First-principles data

BLYP run on auricupride (AuCu₃), -1.6% (001) biaxial strain finished: density of states within about 0.2 eV of the Fermi energy = 0.285 states/eV per atom, E(ε) − E(0) = 1.888 meV/atom, direction-averaged in-plane stress σ_ip (positive for tension) = -1.631 GPa